When the RhCl3 + Cl⁻ channel of DEA to gaseous RhCl4 is calculated with PBE0-D3(BJ)//ωB97X-D3(BJ) (remark: not checked against measurements; a ground state's spin is unsure), the thermochemical threshold energy at 0 K is -1.47 eV.

When the gas-phase ion-pair formation e⁻ + HfEt(NMe2)2 → HfEt(NMe2)⁺ (rearranged) + NMe2⁻ + e⁻ is calculated with B2GP-PLYP-D3(BJ)//ωB97X-D3(BJ) (remark: not checked against measurements), the thermochemical threshold energy at 0 K is 9.26 eV.

We ran r²SCAN-D4//ωB97X-D3(BJ) on the gas-phase dissociative ionization e⁻ + AlCl3(NCMe) → AlCl2(NCMe) + Cl⁺ + 2 e⁻ (NCMe: acetonitrile) (remark: not checked against measurements) and found that its thermochemical threshold energy at 0 K is 18.22 eV.

We ran CCSD(T)//ωB97X-D3(BJ) on the gas-phase dissociative electron attachment e⁻ + AlH(vinyl) → AlH⁻ + C2H3 (remark: not checked against measurements) and found that its thermochemical threshold energy at 0 K is 2.09 eV.

We ran r²SCAN-D4//ωB97X-D3(BJ) on the gas-phase ion-pair formation e⁻ + ZnEt2(NH3) → ZnEt(NH3)⁺ + C2H5⁻ + e⁻ (remark: not checked against measurements) and found that its thermochemical threshold energy at 0 K is 8.07 eV.

We ran ωB97M-V//ωB97X-D3(BJ) on the gas-phase dissociative electron attachment e⁻ + RuCp(allyl) → RuCp + allyl⁻ (remark: not checked against measurements) and found that its thermochemical threshold energy at 0 K is 3.30 eV.

When the gas-phase dissociative ionization e⁻ + Hf(NMe2)3(NEtMe) → Hf(NMe2)2(NEtMe)⁺ + NMe2 + 2 e⁻ is calculated with PBE0-D3(BJ)//ωB97X-D3(BJ) (remark: not checked against measurements), the thermochemical threshold energy at 0 K is 9.17 eV.

When the gas-phase dissociative electron attachment e⁻ + TeS → Te + S⁻ is calculated with r²SCAN-D4//ωB97X-D3(BJ) (remark: not checked against measurements), the thermochemical threshold energy at 0 K is 1.39 eV.

We ran B2GP-PLYP-D3(BJ)//ωB97X-D3(BJ) on the gas-phase dissociative ionization e⁻ + Se(NH2)(NEtMe) → Se(NEtMe)⁺ + NH2 + 2 e⁻ (remark: not checked against measurements) and found that its thermochemical threshold energy at 0 K is 9.63 eV.

When the gas-phase dissociative electron attachment e⁻ + PO2Br → POBr + O⁻ is calculated with r²SCAN-D4//ωB97X-D3(BJ) (remark: not checked against measurements), the thermochemical threshold energy at 0 K is 3.55 eV.

We ran B2GP-PLYP-D3(BJ)//ωB97X-D3(BJ) on the CBr2I + Cl⁻ channel of DEA to gaseous CClBr2I (remark: not checked against measurements) and found that its thermochemical threshold energy at 0 K is -0.69 eV.

We ran PBE0-D3(BJ)//ωB97X-D3(BJ) on the gas-phase dissociative electron attachment e⁻ + ZrCl(OMe) → Zr(OMe) + Cl⁻ (remark: not checked against measurements; a ground state's spin is unsure) and found that its thermochemical threshold energy at 0 K is 1.80 eV.

We ran ωB97M-V//ωB97X-D3(BJ) on the gas-phase dissociative electron attachment e⁻ + SnH2I → SnH2 + I⁻ (remark: not checked against measurements) and found that its thermochemical threshold energy at 0 K is -1.29 eV.

When the gas-phase dissociative electron attachment e⁻ + Al(acac)2 → Al(acac) + acac⁻ (acac: acetylacetonato) is calculated with PBE0-D3(BJ)//ωB97X-D3(BJ) (remark: not checked against measurements), the thermochemical threshold energy at 0 K is 2.09 eV.

We ran CCSD(T)//ωB97X-D3(BJ) on the gas-phase electron-impact dissociative ionization e + ZrO(OH)2 → ZrO(OH)⁺ + OH + 2e (remark: not checked against measurements) and found that its thermochemical threshold energy at 0 K is 11.96 eV.

We ran PBE0-D3(BJ)//ωB97X-D3(BJ) on electron-attachment-induced dissociation of gaseous VH into V⁻ and a neutral hydrogen atom (remark: not checked against measurements) and found that its thermochemical threshold energy at 0 K is 2.04 eV.

When the dissociative (e,2e) reaction of gas-phase LuO yielding Lu⁺ and atomic O is calculated with r²SCAN-D4//ωB97X-D3(BJ) (remark: not checked against measurements), the thermochemical threshold energy at 0 K is 12.99 eV.

We ran ωB97M-V//ωB97X-D3(BJ) on the gas-phase dissociative ionization e⁻ + Pd(CO)4 → Pd(CO)3⁺ + CO + 2 e⁻ (remark: not checked against measurements) and found that its thermochemical threshold energy at 0 K is 8.50 eV.

When the appearance of Cl⁺ from gaseous ZrCl3(NSi2H6) under electron impact (co-products: ZrCl2(NSi2H6) + 2 e⁻) is calculated with PBE0-D3(BJ)//ωB97X-D3(BJ) (remark: not checked against measurements), the thermochemical threshold energy at 0 K is 17.93 eV.

When the CrO2I + I⁻ channel of DEA to gaseous CrO2I2 is calculated with PBE0-D3(BJ)//ωB97X-D3(BJ) (remark: not checked against measurements; the double hybrid and the other functionals disagree), the thermochemical threshold energy at 0 K is -1.17 eV.

When the gas-phase dissociative electron attachment e⁻ + Ta(NtBu)(NH2) → Ta(NH2) + NtBu⁻ is calculated with B2GP-PLYP-D3(BJ)//ωB97X-D3(BJ) (remark: not checked against measurements; spin-contaminated), the thermochemical threshold energy at 0 K is 5.92 eV.

When the Nb(O)H + H⁻ channel of DEA to gaseous Nb(O)H2 is calculated with ωB97M-V//ωB97X-D3(BJ) (remark: not checked against measurements), the thermochemical threshold energy at 0 K is 2.15 eV.

We ran r²SCAN-D4//ωB97X-D3(BJ) on the gas-phase ion-pair formation e⁻ + SiH2(NCMe) → SiH(NCMe)⁺ + H⁻ + e⁻ (NCMe: acetonitrile) (remark: not checked against measurements) and found that its thermochemical threshold energy at 0 K is 8.79 eV.

We ran ωB97M-V//ωB97X-D3(BJ) on dissociative electron attachment to gas-phase MoCl(CO)4 producing MoCl(CO)3⁻ and CO (remark: not checked against measurements) and found that its thermochemical threshold energy at 0 K is -2.26 eV.

When the dissociative attachment process e + CoH(CO) → H + Co(CO)⁻ in the gas phase is calculated with B2GP-PLYP-D3(BJ)//ωB97X-D3(BJ) (remark: not checked against measurements), the thermochemical threshold energy at 0 K is 2.39 eV.

We ran PBE0-D3(BJ)//ωB97X-D3(BJ) on the gas-phase dissociative electron attachment e⁻ + Mo(O)Me → MoMe + O⁻ (remark: not checked against measurements) and found that its thermochemical threshold energy at 0 K is 4.43 eV.

We ran B2GP-PLYP-D3(BJ)//ωB97X-D3(BJ) on the gas-phase dissociative electron attachment e⁻ + BCl(OtBu) → B(OtBu) + Cl⁻ (remark: not checked against measurements) and found that its thermochemical threshold energy at 0 K is -0.38 eV.

We ran r²SCAN-D4//ωB97X-D3(BJ) on the gas-phase dissociative ionization e⁻ + SnI2 → SnI⁺ + I + 2 e⁻ (remark: not checked against measurements) and found that its thermochemical threshold energy at 0 K is 9.73 eV.

When the gas-phase dissociative electron attachment e⁻ + SbCl2(SMe) → SbCl(SMe)⁻ + Cl is calculated with CCSD(T)//ωB97X-D3(BJ) (remark: not checked against measurements), the thermochemical threshold energy at 0 K is 1.48 eV.

When the gas-phase dissociative electron attachment e⁻ + RhClBr2 → RhBr2⁻ + Cl is calculated with r²SCAN-D4//ωB97X-D3(BJ) (remark: not checked against measurements; a ground state's spin is unsure), the thermochemical threshold energy at 0 K is -0.85 eV.

When the gas-phase dissociative ionization e⁻ + CrO(OH) → Cr(OH) + O⁺ + 2 e⁻ is calculated with PBE0-D3(BJ)//ωB97X-D3(BJ) (remark: not checked against measurements), the thermochemical threshold energy at 0 K is 18.87 eV.

When the gas-phase dissociative electron attachment e⁻ + AlMe2(OiPr) → AlMe(OiPr)⁻ + CH3 is calculated with CCSD(T)//ωB97X-D3(BJ) (remark: not checked against measurements), the thermochemical threshold energy at 0 K is 2.32 eV.